{"formula": "α-cristobalite SiO₂(101) surface with 4.9 single silanol groups per nm²", "case": "band of the symmetric C-H stretch of CH3 bonded to N (one mode per cell) at the reacting site after the step O-HfCl3* + MeNH2 → O-HfCl2(NHMe)* + HCl (earlier: HfCl4 binds at O-H and loses Cl as HCl), 1.6 nm² cell", "xc": "r²SCAN+rVV10", "remark": "the product may have lower forms", "mean internuclear distance r of the bonds taking part in the stretch [Å]": 1.094, "Cartesian IFC between the bonded atoms in the bond direction [eV/Å²]": 29.4}
{"formula": "In-Ga-Zn oxide (amorphous, 1:2:1 metal atomic ratio)", "case": "Ga atom (bonded to 4 O; 3.50 Å from the defect) at interstitial H (charge -1; as H on metal; nearest metals Ga at 1.6 Å, Ga at 2.7 Å, Ga at 2.9 Å, Zn at 3.2 Å and Zn at 3.4 Å)", "xc": "LAK on r²SCAN geometries", "remark": "such values missed their lab check; a learned potential made the glass; usually not the lowest form at this charge", "quadrupole interaction constant C_Q of the ⁷¹Ga nucleus [MHz]": 14.8}
{"formula": "monoclinic HfO2", "sg": "P21/c", "case": "Mg on Hf's site, charge -2", "xc": "PBEsol (partly with r²SCAN force constants) + T-matrix", "remark": "not checked against measurements; the defect's scattering is probably a little low; a charged defect's resonance can depend on the cell's size; the host's anharmonic force constants fit less well than usual", "lowest resonance frequency of phonon scattering from scattering phase shifts, sharp and broad resonances alike [THz]": 4.5}
{"formula": "the reaction Mo((CH3)3CN)2(N(CH3)2)2* → Mo(CH3C(CH2)(CH3)N)((CH3)3CN)(N(CH3)2)2* + H* on Mo(110) precovered with 2.3 (CH3)3CN per nm²", "case": "1.75 nm² cell", "xc": "RPBE//rev-vdW-DF2", "remark": "the reactant is unbound in this method, so this means little", "barrier height from the adsorbed reactant to the transition state [eV]": 1.13}
{"formula": "overall reaction TiI₄(g) + 6 SiH₄(g) = TiSi₂(s) + 4 SiH₃I(g) + 6 H₂(g)", "xc": "CCSD(T) with measured sublimation enthalpies and rev-vdW-DF2's formation energy of the solid", "298 K reaction enthalpy [eV]": -0.80}
{"formula": "tetragonal CuAl₂", "sg": "I4/mcm", "case": "randomly placed Ge atoms on Al sites, 6.2 per 100 lattice sites, or 9% of the Al sites, atoms at rest, averaged over directions", "xc": "PBEsol + Kubo-Greenwood", "residual resistivity ρ_0 [μΩ-cm]": 7.8, "residual electrical resistivity normalized by defect concentration [μΩ cm per % of sites]": 1.3}
{"formula": "cubic WN", "sg": "Pm3̄m", "case": "substitutional iridium on the nitrogen site", "xc": "r2SCAN meta-GGA", "remark": "not checked against measurements", "dissolution energy of Ir with bulk Ir and N₂ as reference states [eV]": 4.27}
{"formula": "HfZrO₄", "sg": "Pc", "case": "complex formed by substitutional tantalum on the hafnium site and substitutional yttrium on the zirconium site, polar orthorhombic phase, Hf and Zr in alternate (001) planes, charge 0, atom: Y with 8 O at 2.19 to 3.05 Å, part of the defect", "xc": "r²SCAN ΔSCF", "remark": "such values missed their lab check, which had only other elements", "Y 3d binding energy minus that of yttrium substituting for hafnium in charge state -1 [eV]": 0.27, "initial-state contribution to the Y 3d core-level shift relative to substitutional Y on the Hf site in charge state -1 [eV]": 0.26, "final-state contribution to the Y 3d core-level shift relative to Y on the Hf site in charge state -1 [eV]": 0.01}
{"formula": "In-Ga-Zn oxide (amorphous, 1:3:2 metal atomic ratio)", "case": "O atom (neighbours Ga at 1.84 Å (which has 4 O), Zn at 1.93 Å (4 O), In at 2.15 Å (5 O)), defect-free, quenched sample 6", "xc": "r2SCAN meta-GGA", "remark": "not checked against measurements; a learned potential made the glass", "initial-state O 1s binding energy relative to the average for oxygen in the defect-free film [eV]": -0.32}
{"formula": "bixbyite In₂O₃", "case": "substitutional sodium on the indium site, on the In site with 6 O neighbours at a mean 2.19 Å, net spin 1 μB at charge +1 and 0 μB at charge 0", "xc": "r²SCAN + one-dimensional multiphonon theory with HSE06 coupling", "remark": "the same atoms are lower as another defect; the host also self-traps holes; from an extrapolated curve; such values missed their lab check badly, and real capture can be far faster", "σ_p(T = 300 K) for direct multiphonon capture of a hole at a defect of charge 0 [cm²]": 5.2e-16}
{"formula": "β-Si₃N₄(0001) functionalized with 6.0 NH₂ and 6.0 NH per square nanometer", "case": "reaction N-H* + P(NMe2)3 → N-P(NMe2)2* + HNMe2 (first ligand exchange), 1.50 nm² cell", "xc": "r²SCAN+rVV10", "remark": "not checked against measurements", "energy of adsorption of the unreacted species (exothermic taken as negative) [eV]": -0.67, "E_rxn (non-interacting reactants to non-interacting products) [eV]": -0.49, "reaction energy from isolated reactants to adsorbed products (before desorption) [eV]": -0.92, "desorption energy of the gaseous byproduct [eV]": 0.43}
{"formula": "zinc-blende InP", "sg": "F4̄3m", "case": "complex formed by phosphorus on the indium site and substitutional silicon on the indium site, charge +2, spin 1/2, about Cs symmetry, nucleus: P with 1 Si at 2.29 Å and 3 In at 2.62 Å, 3.78 Å from the atom with the most spin", "xc": "PBEsol on HSE06 geometries", "integrated spin magnetization in the atom's Voronoi volume [electrons]": 0.033}
{"formula": "4H-SiC", "sg": "P63mc", "case": "interstitial Ru, net spin 1 μB at charge +1 and 0 μB at charge 0, in a metastable form at charge 0", "xc": "HISS + one-dimensional multiphonon theory with HSE06 coupling", "remark": "one charge is never the lowest (negative U); a lower electronic state was found; near or past the s-wave limit, so it only shows fast capture; such values missed their lab check badly, and real capture can be far faster", "electron trapping cross-section at 300 K, direct multiphonon mechanism, trap charge +1 before capture [cm²]": 1.6e-13}
{"formula": "diamond cubic Si", "case": "complex formed by a bismuth substitutional and a zinc substitutional, charge 0, spin 1/2, about Cs symmetry, nucleus: Si with 4 Si at 2.35 to 2.36 Å, 6.05 Å from the atom with the most spin, mean of 2 alike", "xc": "r²SCAN on HSE06 geometries", "remark": "probably depends on the cell's size; the isotropic part lacks core polarization", "²⁹Si isotropic hf coupling (A_xx + A_yy + A_zz)/3 [MHz]": -8.40, "axial spin-dipolar term b of the ²⁹Si A-tensor (A∥ = a_iso + 2b) [MHz]": -3.67}
{"formula": "fluorinated α-Al₂O₃ (0001) surface with an F coverage of 10.2 nm⁻²", "case": "ligand transfer F* + SiCl3(CH3) → Cl* + SiFCl2(CH3), which hands Cl to a top Al atom (originally bonded to 2 O and 2 F), 1.37 nm² cell", "xc": "transition-state theory on ωB97M-V//r²SCAN+rVV10", "remark": "r2SCAN+rVV10 missed its lab check on barriers; the barrier may be largely the molecule's release from another site; the starting site has a lower form", "log10 of the rate of passing over the activation barrier in s⁻¹ per available site, gas reactant at 1 Torr, 150 °C": -0.8, "log10 of the rate of passing over the activation barrier in s⁻¹ per available site, gas reactant at 1 Torr, 250 °C": -0.5, "log10 of the rate of passing over the activation barrier in s⁻¹ per available site, gas reactant at 1 Torr, 350 °C": -0.3, "log10 of the surface reaction rate constant in s⁻¹ at 150 °C, from the adsorbed state": 5.2, "log10 of the surface reaction rate constant in s⁻¹ at 250 °C, from the adsorbed state": 6.5, "log10 of the surface reaction rate constant in s⁻¹ at 350 °C, from the adsorbed state": 7.4}
{"formula": "interstitial In near the interface of amorphous HfO2 on amorphous In3GaZn2O8", "case": "1.0 Å into the amorphous HfO2 from interface 1, bonded to 4 O at charge +3, bonded to 1 In + 3 O at charge +1", "xc": "r2SCAN meta-GGA", "remark": "one site in one model; shallow levels aren't counted; includes a wider rearrangement of the stack", "stable charge state at the VBM of amorphous In₃GaZn₂O₈ [e]": 3, "q(E_F = E_CBM), a-In₃GaZn₂O₈ [e]": 1}
{"formula": "B diffusion along the Σ11 (113)[11̄0] symmetric tilt grain boundary in fcc Ir", "xc": "DFT (PBEsol)", "remark": "the same calculation in r2SCAN missed its lab check", "excess energy of B on a substitutional site over the most favorable B configuration there [eV]": 1.03, "relative energy of interstitial B, referenced to the most stable B state there [eV]": 0.00}
{"formula": "H-precovered AlN(0001)", "case": "reaction H2O(g) + H* → OH* + H2(g) (exchange with a surface group; the molecule's H atom bonds to the surface group's H atom, and the rest of the molecule stays on the surface) at a surface Al atom, H on three top atoms in four, 1.00 nm² cell", "xc": "HSE06-D3(BJ)//r²SCAN+rVV10", "remark": "not checked against measurements; a higher saddle may lie on the way; the saddle covers only a later part of the step; the saddle covers only part of the step; the saddle may be that of another motion", "reverse barrier from the adsorbed products [eV]": 0.09}
{"formula": "cubic perovskite SrTiO₃", "case": "substitutional erbium on the titanium site, with the pure elements as reservoirs", "xc": "rev-vdW-DF2 with HSE06 band edges", "remark": "the guest's 4f shell is frozen; not checked against measurements", "formation energy with the Fermi level at midgap [eV]": 2.08, "lowest-formation-energy charge state at midgap [e]": -1}
{"formula": "F/Ag(100) with 12.0 F atoms nm⁻² adsorbed on the originally clean surface", "case": "reaction F(g) → F(surface), 1.33 nm² cell", "xc": "RPBE//r²SCAN+rVV10", "remark": "r2SCAN+rVV10 missed its lab check; a rebuilt layer, which a real surface needn't reach", "mean differential reaction energy over the range from zero to this coverage [eV]": -3.02}
{"formula": "OH⁻-induced splitting of the Sn–O bond in a water-solvated tin silicate cluster (SnF₃-OSi(OH)₃)", "case": "3 further explicit waters, etchant at 1 mol/L, hydrolysis", "xc": "LC-ωPBE-D3(BJ)/SMD//B3LYP-D4", "remark": "this method missed its lab check; the metal has fewer neighbors than in many solids, so may react far more easily than its film; the metal may hold too few waters; ωB97M-V's barriers on metals are below measured ones; forms with a further bridge, which can be much lower, were left out", "Gibbs energy of activation at 25 °C taken as the largest increase from the reactants or any preceding minimum [kJ mol⁻¹]": 53.5, "log10 of the Eyring rate constant per bond (s⁻¹) at 25 °C and 1 M etchant": 3.4}
{"formula": "a-In-Ga-O (cation ratio In:Ga = 1:1)", "case": "O atom (bonded to 2 In and 1 Ga; 2.59 Å from the defect) at an O vacancy holding one H (charge +1; as H on metal; the missing O was bonded to 1 In and 2 Ga; nearest metals Ga at 1.6 Å, In at 2.2 Å, Ga at 2.8 Å, In at 3.4 Å and Ga at 3.6 Å)", "xc": "r2SCAN meta-GGA", "remark": "not checked against measurements; a learned potential made the glass; includes a lasting rearrangement of the glass; without the cell's charged background, about 0.2 eV higher per unit of positive charge; with the core hole its sign may differ", "initial-state O 1s binding energy relative to the average for oxygen in the defect-free film [eV]": 0.19, "initial-state chemical shift of the O 1s XPS binding energy from the same atom's defect-free value [eV]": 0.18}
{"formula": "Na-substituted wurtzite Zn₀.₆₇Mg₀.₃₃O, 8.33% on cation sites, with 4.17% of O sites vacant to compensate", "case": "stress-free, one quasi-random Zn28Mg16Na4O46 cell", "xc": "HSE06 hybrid DFT", "remark": "not checked against measurements", "electromechanical coupling factor kt² [%]": 13.2}
{"formula": "(2×2)-O/Ru(0001), 0.25 ML in hcp hollow sites", "case": "band of the skeletal bend at N bonded to two C, Ru and Ti (the lower in wavenumber of 2 such; one mode per cell) at the reacting site after the step Ti(NMe2)4 → Ti(NMe2)3* + NMe2*, 1.0 nm² cell", "xc": "r²SCAN+rVV10", "remark": "the product may have lower forms", "participation of the named motion in the band [%]": 33}